Computed values

## Ca-Sn compound Ca3Sn in P6_3/m, (0001) surface, 11.0 Å film
DFT-PBEsol results
work function: 3.07 eV

## zirconium vanadium telluride ZrV2Te6 in C2/m, nanosheet, 2 layers
r2SCAN+D3(BJ) results
work function: 5.27 eV

## HfRhSi, (100) film, about 13 Å thick, with Ti for the outermost Hf
DFT-r2SCAN results
work function: 3.10 eV

## Cu-Ni-Sn compound Cu2Ni3Sn2 in Cm, (010) surface, 9.7 Å film
DFT-r2SCAN results
work function: 4.54 eV

## zirconium titanium tin sulfide ZrTi2Sn2S10, bismuth at the sulfur position (next to 3 Ti) in a sheet, 1 in 30
DFT-HSE06 results
remark: doubtful
work function: 5.47 eV

## (010)-oriented Sc4NS surface in C2/m, 8.4 Å film
DFT-r2SCAN results
work function: 3.07 eV

## Ru-Co-Ni compound RuCo4Ni2 in I4mm, (100) surface, 3.8 Å film
BEEF-vdW results
work function: 4.62 eV

## Pd-Au-Sn compound Pd2Au3Sn2 in C2/m, (001) surface, 7.7 Å film
vdW-DF3-opt2 results
work function: 4.66 eV

## Pd3Te, (110) film, about 14 Å thick
MS-B86bl results
work function: 4.37 eV

## Fe-Ir compound FeIr2 in C2/m, (001) surface, 12.1 Å film
DFT-r2SCAN results
remark: not the ground state
work function: 5.18 eV

## hafnium zirconium selenide Hf2ZrSe6, neutral selenium vacancy (next to 3 Hf) in a sheet, 27-atom cell
DFT-r2SCAN results
work function: 4.80 eV

## nickel digermanide (NiGe2) in Fm-3m, (110) surface, 10.0 Å film
GAM results
work function: 4.39 eV

## Ti2MoC3 in Pnma, (001) surface, 13.7 Å film
DFT-PBEsol results
work function: 4.23 eV

## Sn2MnTe4 in C2/m, (100) surface, 20.3 Å film
DFT-r2SCAN results
work function: 4.63 eV

## (101)-oriented Ba2La4As3N2 surface in I4/mmm, 14.3 Å film
DFT-PBEsol results
work function: 1.90 eV

## Fe-Pt-Ni compound FePt2Ni8, film, in (100) orientation,, about 12 Å thick (on the ordered crystal's own axes)
DFT-HSE06 results
remark: doubtful
work function: 4.47 eV